Calculated properties

SrHfAu2 (space group P4/mmm, tetragonal)
functional: DFT-r2SCAN
density of states within about 0.2 eV of the Fermi energy: 0.658 states/eV per atom

Sc2SiSe (space group R-3m, rhombohedral)
functional: optB88-vdW
density of states within about 0.2 eV of the Fermi energy: 0.237 states/eV per atom
mean Fermi speed: 4.986 10⁵ m/s